Calculated properties

V₂SbO₆ (space group P4₂nm) by r²SCAN+U shifted to the HSE06 gap -> calculated blueshift of the absorption onset from the bandgap 0.22 eV, optical absorption edge at 10 μm⁻¹ (direct transitions only) 1.83 eV, direct optical absorption coefficient α at λ = 589 nm 5.1 per μm, ideal PCE at 0.5 μm absorber thickness (direct transitions only) 22.0 %
OsHgLa₂O₈ (space group C2/m) by r²SCAN shifted to the HSE06 gap -> calculated blueshift of the absorption onset from the bandgap 0.30 eV, optical absorption edge at 10 μm⁻¹ (direct transitions only) 2.45 eV, direct optical absorption coefficient α at λ = 589 nm 0.015 per μm, ideal PCE at 0.5 μm absorber thickness (direct transitions only) 15.8 %